First-principles data

4H-SiC(11-20) with all other surface sites terminated by H, reaction GeH4(g) → GeH3* + H* (dissociative adsorption; GeH3 goes to the C atom and H to the Si atom) at two bonded surface atoms (bare Si and bare C), simulation cell of area 1.07 nm²; r2SCAN+rVV10; TS bond length of the new Ge-C bond: 2.76 Å; TS bond length of the new H-Si bond: 1.66 Å; saddle-point distance R(Ge···H) of the bond broken in the reaction: 1.74 Å; TS imaginary frequency (lower bound): 203 cm⁻¹